Crystal & Space group & Functional & N(E) within ~0.4 eV of E_F [states/eV per atom] \\
\hline
AuPt & R-3m & PBEsol & 0.641 \\